{"formula": "inward S diffusion at W(100)", "case": "θ = 1.2 S atoms nm⁻², penetration from the preferred surface site to the preferred site 2.15–4.3 Å deep", "xc": "rev-vdW-DF2", "remark": "not checked against measurements; the saddle leads to a state with a displaced host atom", "overall barrier (without zero-point energy) [eV]": 6.37, "zero-point correction to the barrier [eV]": 0.01, "rate prefactor (300 °C) [s⁻¹]": 2.5e+12}
{"formula": "inward F diffusion at Ir(111)", "case": "θ = 1.7 F atoms nm⁻², penetration from the preferred surface site to the preferred site 2.15–4.3 Å deep", "xc": "rev-vdW-DF2", "remark": "not checked against measurements; the saddle leads to a state with a displaced host atom", "overall barrier (without zero-point energy) [eV]": 6.90, "zero-point correction to the barrier [eV]": 0.01}
{"formula": "amorphous HfO2 with 6.7 OH groups per square nanometer", "case": "reaction O-H* + Ta(NMe2)5 → O-Ta(NMe2)4* + HNMe2 (first ligand exchange), 1.19 nm² supercell", "xc": "HSE06-D3(BJ)//r²SCAN+rVV10", "remark": "r2SCAN+rVV10 missed its lab check on barriers; a barrierless path may exist; one patch of a glass that a learned potential made; the path ends above the lowest product, and the step's own rise may be far lower", "overall barrier (largest rise from any state to a later one, desorption included) [eV]": 0.15}
{"formula": "outward diffusion of N at the Si-terminated PtSi(011) surface", "case": "axes b < a < c, 1.3 N atoms/nm², from its most stable site 2.37 to 4.73 Å deep to that up to 2.37 Å deep", "xc": "BEEF-vdW on rescaled rev-vdW-DF2 geometries", "remark": "not checked against measurements", "overall barrier (without zero-point energy) [eV]": 0.87}